* AlSc₂N₃ [Immm, no. 71]: DFT-LDA (remark: doubtful) effective mass of electrons 0.31 mₑ
* GaScCu₂O₄ [P-3m1, no. 164], superlattice, 1/1 stacking: DFT (PBEsol) effective mass of electrons 0.48 mₑ
* LaYSc2O6 [P-6m2], 2 + 2 superlattice: DFT (PBE) (remark: doubtful: the result may have an error that comes from the set-up or the analysis) effective mass of electrons 1.00 mₑ
* ordered W₀.₅Mo₀.₅SeS [P-6m2, no. 187], superlattice, 2/2 stacking: r²SCAN+rVV10 effective mass of electrons 0.58 mₑ
* AlLuYLaO₆ [R3, no. 146], superlattice, 1/1 stacking: DFT (PBE) effective mass of electrons 0.56 mₑ
* MoTeSe [R3m, no. 160]: PBE+D3(BJ) effective mass of electrons 0.53 mₑ
* ordered W₀.₅Mo₀.₅STe [P3m1, no. 156]: DFT-LDA effective mass of electrons 0.48 mₑ
* ordered Mg₀.₅Cd₀.₅Se [I-42d, no. 122]: revPBE effective mass of electrons 0.15 mₑ
* ordered Mg₀.₅Zn₀.₅PbTe₂ [Cm, no. 8]: DFT (PBE) effective mass of electrons 0.20 mₑ
* ordered GaAlSe₁.₅S₁.₅ [P1, no. 1], superlattice, 2/2 stacking: WC effective mass of electrons 0.22 mₑ
* ordered Ba₀.₅Sr₀.₅Zr₀.₅Ti₀.₅O₃ [Pm, no. 6], superlattice, 1/1 stacking: r2SCAN meta-GGA (remark: doubtful) effective mass of electrons 2.19 mₑ
* ordered Al₀.₅Ga₀.₅P [P-4m2, no. 115], superlattice, 2/2 stacking: PBEsol+D3(BJ) (remark: doubtful) effective mass of electrons 0.34 mₑ
* 2H-copper scandium oxide [P6₃/mmc, no. 194]: DFT-LDA effective mass of electrons 1.03 mₑ
* AlInGaP3 [Pc], 2 + 2 superlattice: DFT (PBEsol) effective mass of electrons 0.13 mₑ
* ordered GeS₀.₅Te₀.₂₅Se₀.₂₅ [Pm, no. 6], superlattice, 1/1 stacking: r2SCAN meta-GGA (remark: doubtful) effective mass of electrons 0.33 mₑ
* AlInO₃ [Cm, no. 8]: optB86b-vdW effective mass of electrons 0.28 mₑ
* TaNbN2 [Imm2], 3 + 3 superlattice: DFT (PBE) effective mass of electrons 0.50 mₑ
* GaBP₂O₈ [P-4, no. 81], superlattice, 1/1 stacking: DFT (PBEsol) effective mass of electrons 0.64 mₑ
* SnHfCO [R3m, no. 160]: LAK effective mass of electrons 0.87 mₑ
* ordered Al₀.₅Ga₀.₅N [Pmm2, no. 25], superlattice, 3/3 stacking: DFT (PBE) effective mass of electrons 0.23 mₑ
* HfGeSi₂O₈ [Imm2, no. 44], superlattice, 1/1 stacking: DFT (PBE) effective mass of electrons 0.38 mₑ
* ordered ZnS₀.₅Te₀.₂₅Se₀.₂₅ [P-4m2, no. 115], superlattice, 3/3 stacking: DFT (PBEsol) effective mass of electrons 0.13 mₑ
* ordered Si₀.₅Ge₀.₅S₂ [Pbcm, no. 57], superlattice, 2/2 stacking: DFT-LDA effective mass of electrons 0.64 mₑ
* ordered SnPbSSe₀.₅Te₀.₅ [Pm, no. 6], superlattice, 2/2 stacking: WC (remark: doubtful: the gap is so narrow that the bands may be inverted) effective mass of electrons 0.42 mₑ